Computed values

According to DFT-r2SCAN, In4RaSe7 (Pc) has a net spin moment of 0.00 Bohr magnetons per atom.